We ran r2SCAN with HSE06's shift on a-Hf12.9Ta11.6Ge6.9O68.6 (remark: a learned potential made the glass) and found that its theoretical optical band gap Eg from the Tauc plot is 4.96 eV and its optical constant n at 633 nm is 2.010.
We ran DFT (r2SCAN) on a-Hf30.7Te2.7O66.7 (remark: a learned potential made the glass) and found that its static relative permittivity εr is 18.8.
We ran r2SCAN with HSE06's shift on a-Y15.4Nb9.9Zr8.9O65.8 (remark: a learned potential made the glass) and found that its theoretical optical band gap Eg from the Tauc plot is 4.54 eV and its optical constant n at 633 nm is 2.122.
When amorphous In60Sn30Zn10 oxide is calculated with r2SCAN with HSE06's shift (remark: a learned potential made the glass), the optical constant n at 633 nm is 2.126.
We ran r2SCAN+rVV10 on amorphous germanium-arsenic-tellurium (15 at.% Ge, 35 at.% As and 50 at.% Te) (remark: a learned potential made the glass) and found that its density ρ is 5.267 g/cm³, its tensile modulus is 20.4 GPa, its ⟨CN⟩ is 2.70, its mean nearest-neighbour bond distance is 2.614 Å and its ΔE_form is 0.0862 eV/atom.
We ran r2SCAN+rVV10 on a-Sn20In13.9Si1.8O64.3 (remark: a learned potential made the glass) and found that its density ρ is 6.471 g/cm³, its tensile modulus is 122 GPa, its average cation coordination is 5.66, its mean nearest-neighbour bond distance is 2.083 Å and its ΔE_form is -1.83 eV/atom.
When amorphous germanium-antimony-selenium (5 at.% Ge, 48 at.% Sb and 47 at.% Se) is calculated with r2SCAN+rVV10 (remark: a learned potential made the glass), the density ρ is 5.387 g/cm³, the tensile modulus is 22.0 GPa, the ⟨CN⟩ is 2.73, the mean nearest-neighbour bond distance is 2.690 Å and the ΔE_form is -0.110 eV/atom.
When a-Al23.6Ca10.5B8O57.9 is calculated with r2SCAN+rVV10 (remark: a learned potential made the glass), the density ρ is 2.761 g/cm³, the tensile modulus is 86.7 GPa, the average cation coordination is 4.53, the mean nearest-neighbour bond distance is 1.940 Å and the ΔE_form is -3.14 eV/atom.
We ran DFT (r2SCAN) on amorphous germanium-antimony-selenium (9 at.% Ge, 10 at.% Sb and 81 at.% Se) (remark: a learned potential made the glass) and found that its static relative permittivity εr is 11.3.
We ran r2SCAN with HSE06's shift on a-Zr19.3Hf14O66.7 (remark: a learned potential made the glass) and found that its theoretical optical band gap Eg from the Tauc plot is 5.14 eV and its optical constant n at 633 nm is 2.170.
When a-Hf25.3Sc12.5O47.9N14.3 is calculated with r2SCAN+rVV10 (remark: a learned potential made the glass), the density ρ is 7.983 g/cm³, the tensile modulus is 142 GPa, the average cation coordination is 5.94, the mean nearest-neighbour bond distance is 2.118 Å and the ΔE_form is -3.25 eV/atom.
When a-Ti25.2Bi9.8O65 is calculated with r2SCAN with HSE06's shift (remark: a learned potential made the glass), the theoretical optical band gap Eg from the Tauc plot is 3.58 eV and the optical constant n at 633 nm is 2.480.